r2SCANh run on InNaF₄ (space group I4₁/amd) finished: magnetic moment = 0.00 μ_B/atom